{"compound": "La₆Bi₃PS₂", "space_group": "No. 12", "method": "DFT (r2SCAN)", "volume [Å^3/atom]": 31.4}
{"compound": "lanthanum yttrium oxide", "space_group": "No. 13", "method": "HISS", "calculated smallest valence-to-conduction band gap at the same k-point [eV]": 6.248}